Calculated properties

TlInTe (P3m1), (0001) face by RPBE (remark: relaxed again to a c axis 14% longer than its try's) → adsorption energy of CO by RPBE -0.02 eV
MgNiIr (Imma), (011) surface by RPBE → adsorption energy of CO by RPBE -2.53 eV
Zr₅ZnSb₃ (P6₃/mcm), (101̄0) face by RPBE → adsorption energy of CO by RPBE -1.908 eV
BaNi₃Si₂ (P6₃/mmc), (112̄0) face by RPBE → adsorption energy of CO by RPBE -1.73 eV
Ta4NbRh (Cmmm) by RPBE → adsorption energy of CO by RPBE -2.225 eV
Bi₃S₄ (R3̄m), (0001) face by RPBE → adsorption energy of CO by RPBE -0.01 eV
CaNi₂As₂ (I4/mmm), (001) face by RPBE → adsorption energy of CO by RPBE -0.55 eV
ScZr₂N₃ (Immm), (010) face by RPBE → adsorption energy of CO by RPBE -0.44 eV
LaRh₂Al₃ (P6/mmm), (101̄0) face by RPBE → adsorption energy of CO by RPBE -1.12 eV
MnIr₅ (P2/m), (2̄11) face, slab: large by RPBE → adsorption energy of CO by RPBE -2.13 eV
InIrO₄ (P2/c), (110) face, slab: large by RPBE → adsorption energy of CO by RPBE -2.179 eV
Ni2Ge (Pnma), (100) surface by RPBE → adsorption energy of CO by RPBE -1.52 eV
Ta₂NbAu₂ (I4/mmm), (001) face by RPBE → adsorption energy of CO by RPBE -0.58 eV
Ti₃ZnB₄ (P6̄m2), (0001) face, slab: large by RPBE → adsorption energy of CO by RPBE -2.768 eV
MgRuGa (I4mm), (001) face by RPBE → adsorption energy of CO by RPBE -1.15 eV
AlZr₃N₂ (P6₃/mmc), (101̄0) face by RPBE → adsorption energy of CO by RPBE -1.534 eV